Simulation summary

Within PBEsol, silicon substituting for niobium (Si_Nb) in fergusonite YNbO4 (1 in 4) is found to have a net spin moment of the cell of 1 μB and a largest spin moment on one atom of 0.126 μB. Within PBEsol, Cu3Au2Sn in C2 is found to have a reflectance at 589 nm of 66.85 %, a refractive index at 589 nm of 1.954 and an extinction coefficient at 193 nm of 1.853.